Simulation summary

Q: What does ωB97X-D3(BJ) give for gaseous CH3Cl⁺ (doublet, cation of: chloromethane)?
A: The highest hydrogen atomic spin population (Hirshfeld) is 0.08 and the Hirshfeld spin population ρ_spin(Cl) is 0.79.

Task: estimate the ωB97X-D3(BJ) result for gaseous SnH3I⁻ (doublet, anion of: trihydridoiodotin).
Answer: highest hydrogen atomic spin population (Hirshfeld) 0.13 and Hirshfeld spin population ρ_spin(I) 0.27

Task: estimate the ωB97X-D3(BJ) result for gaseous SiH2F2⁺ (doublet, cation of: difluorosilane).
Answer: highest hydrogen atomic spin population (Hirshfeld) 0.62 and Hirshfeld spin population on each F atom 0.04

Task: estimate the ωB97X-D3(BJ) result for gaseous GeH3F⁺ (doublet, rearranged, cation of: fluorogermane).
Answer: highest hydrogen atomic spin population (Hirshfeld) 0.10 and Hirshfeld spin population ρ_spin(F) 0.03